Calculated properties

[r2SCAN+rVV10] Sr4As2O (110) [I4/mmm] grown on LaNbO4 (22-1) [C2/c]: work of separation (WoS) = 0.70 J m-2, shortest interatomic distance across the interface = 2.34 Å, interfacial dipole = -1.11 eV